First-principles data

Compound, Theory, Result
(101̄3) grain boundary in Ru (structure 2) with a vacancy at the tight site, "r2SCAN (VASP, on a learned potential's structure, cutoff ev: 450, mesh ang: 32, semicore: True)", energy of segregation per defect -1.38 eV; γ_GB 2.158 J m⁻²
(101̄5) grain boundary in ruthenium with interstitial carbon at both site 1 and site 3, r2SCAN meta-GGA, energy of segregation per defect -1.34 eV; excess volume per unit area 0.443 angstrom
Σ9(114) grain boundary in Mo with substitutional O at the loose site, r2SCAN meta-GGA, energy of segregation per defect -2.56 eV; γ_GB 0.17 J m⁻²; excess volume per unit area 0.530 angstrom
a (11-21) grain boundary in Ru with S in hole 1, r2SCAN meta-GGA, energy of segregation per defect -0.98 eV; γ_GB 0.27 J m⁻²; excess volume per unit area 0.751 angstrom; specific grain boundary resistance 0.853 fΩ m²
a (10-13) grain boundary in Ru with C in hole 1 and S for its roomy atom, "r2SCAN (our DFT code, on a learned potential's structure, mesh ang: 32)", energy of segregation per defect -1.12 eV; γ_GB -0.79 J m⁻²
a Σ9(114) grain boundary in W with B in hole 1, r2SCAN meta-GGA, energy of segregation per defect -4.14 eV; γ_GB -0.49 J m⁻²; excess volume per unit area 0.455 angstrom
a Σ9(221) grain boundary in Cu with C in hole 1 and O for its roomy atom, "r2SCAN (VASP, on a learned potential's structure, cutoff ev: 450, mesh ang: 32)", energy of segregation per defect -0.88 eV; γ_GB -0.6 J m⁻²
"Σ17(223) grain boundary in Cu with S for its roomy atom, in a 2-fold cell", "r2SCAN (VASP, on a learned potential's structure, coarse mesh)", energy of segregation per defect -0.61 eV
Rh Σ19(331) GB with interstitial N at site 1, r2SCAN meta-GGA, energy of segregation per defect -1.02 eV; γ_GB 0.22 J m⁻²; excess volume per unit area 0.625 angstrom; specific grain boundary resistance 0.632 fΩ m²
(101̄2) Ru GB with O solute in interstitial void 1, r2SCAN meta-GGA, energy of segregation per defect -2.07 eV; γ_GB -0.933 J m⁻²; excess volume per unit area 0.511 angstrom; specific grain boundary resistance 0.749 fΩ m²
Σ11(113) GB in Cu with interstitial O at site 1, r2SCAN meta-GGA, energy of segregation per defect -0.63 eV; γ_GB -0.6 J m⁻²; excess volume per unit area 0.600 angstrom
a Σ5(310) grain boundary in W with Si in hole 1 and C in hole 3, r2SCAN meta-GGA, energy of segregation per defect -1.71 eV; γ_GB -1.05 J m⁻²; excess volume per unit area 1.59 angstrom
a Σ9(221) grain boundary in Mo with S in hole 2, "r2SCAN (our DFT code, on a learned potential's structure, mesh ang: 32)", energy of segregation per defect -2.88 eV
a Σ11(113) grain boundary in Co with C in hole 1, "r2SCAN (VASP, cutoff ev: 450, mesh ang: 32)", energy of segregation per defect -0.69 eV; γ_GB -0.52 J m⁻²
a Σ5 twist (100) grain boundary in Cu with S in hole 3 and C for its roomy atom and its tight atom taken out, r2SCAN meta-GGA, energy of segregation per defect -0.38 eV; excess volume per unit area 1.12 angstrom
Mo Σ11(113) GB with a loose-site vacancy and co-segregated interstitials C (site 1) and S (site 3), "LDA (Quantum ESPRESSO, on a learned potential's structure)", energy of segregation per defect -0.93 eV
Σ5(310) grain boundary in Mo with a vacancy at the tight site, "PET-MAD (a learned potential, grain ang: 20, relaxed ang: 14)", energy of segregation per defect -2.65 eV; γ_GB 1.63 J m⁻²; excess volume per unit area 0.201 angstrom
a Σ13(510) grain boundary in Mo with C in hole 1 and O for its roomy atom, PET-MAD (a learned potential), energy of segregation per defect -1.46 eV; γ_GB -0.16 J m⁻²; excess volume per unit area 1.44 angstrom
Mo Σ5(310) grain boundary with C at interstitial site 1, "r2SCAN (VASP, on a learned potential's structure, cutoff ev: 450, mesh ang: 32, semicore: True)", energy of segregation per defect -2.47 eV; γ_GB -0.65 J m⁻²
a (20-21) grain boundary in Ru with S in hole 1 and N for its roomy atom, r2SCAN meta-GGA, energy of segregation per defect -1.03 eV; γ_GB -0.36 J m⁻²; excess volume per unit area 1.02 angstrom
a Σ5(210) grain boundary in Ir with P in hole 1, "r2SCAN (VASP, on a learned potential's structure, cutoff ev: 450, mesh ang: 32)", energy of segregation per defect -2.55 eV
a Σ11(113) grain boundary in Ir with O in hole 1 and O in hole 2, r2SCAN meta-GGA, energy of segregation per defect -1.97 eV; excess volume per unit area 1.50 angstrom
a Σ11(332) grain boundary in Rh with C in hole 1, r2SCAN meta-GGA, energy of segregation per defect -0.18 eV; γ_GB 1.11 J m⁻²; excess volume per unit area 0.294 angstrom; specific grain boundary resistance 0.408 fΩ m²
S-decorated Σ7(123) GB in Rh (interstitial position 1), r2SCAN meta-GGA, energy of segregation per defect -1.73 eV; excess volume per unit area 0.615 angstrom
W Σ3(112) GB with interstitial H (site 1) and substitutional Si (large-volume site) in a 3× supercell, "r2SCAN (our DFT code, on a learned potential's structure, mesh ang: 24)", energy of segregation per defect -0.3 eV; γ_GB 0.63 J m⁻²
Σ9(221) grain boundary in Ir with substitutional Cl at the tight site, r2SCAN meta-GGA, energy of segregation per defect -2.00 eV; γ_GB -0.18 J m⁻²; excess volume per unit area 1.15 angstrom
(101̄3) Ru GB with Cl solute in interstitial void 1, PET-MAD (a learned potential), energy of segregation per defect -0.4 eV; excess volume per unit area 0.834 angstrom
Σ27(115) Rh GB with P_i in cavity 1, PET-MAD (a learned potential), energy of segregation per defect -1.86 eV; excess volume per unit area 0.692 angstrom
Cu Σ11(113) GB with a vacancy at the compressed site (2× supercell), "r2SCAN (our DFT code, on a learned potential's structure, mesh ang: 32)", energy of segregation per defect -0.0220 eV; γ_GB 1.226 J m⁻²
C-segregated Σ13(510) copper grain boundary (interstitial position 2), r2SCAN meta-GGA, energy of segregation per defect -0.77 eV; excess volume per unit area 0.404 angstrom; specific grain boundary resistance 0.403 fΩ m²
(101̄5) grain boundary in ruthenium where C occupies void 3 and O replaces the host atom at the compressed site, "r2SCAN (our DFT code, on a learned potential's structure, mesh ang: 32)", energy of segregation per defect -1.43 eV
"C-doped W Σ3(112) grain boundary (interstitial site 1, 2-fold supercell)", "HSE06 (our DFT code, on a learned potential's structure, coarse mesh)", energy of segregation per defect -1.94 eV